Calculated properties

Compound, Case, Method, Remark, Quadrupole interaction constant C_Q of the ⁷¹Ga nucleus [MHz], EFG tensor asymmetry
a-InGaZnO4 obtained at a quenching rate of 3 K ps⁻¹, "Ga atom (with a share of the trapped electrons; neighbours O at 1.85, 2.04 and 2.09 Å; nearest metal Zn at 2.61 Å; 1.56 Å from the defect) at an O vacancy holding one H (charge -1; as H on metal; the missing O was bonded to 2 Ga and 1 Zn; nearest metals Ga at 1.6 Å, Zn at 1.7 Å, Ga at 2.1 Å, Ga at 3.1 Å and Zn at 3.5 Å)", LAK on r2SCAN geometries, "such values missed their lab check; a learned potential made the glass; it may ionize in a larger cell; metals trap two of the electrons, and in HSE06 such forms are almost never as stable as charge +1", -31.0, 0.79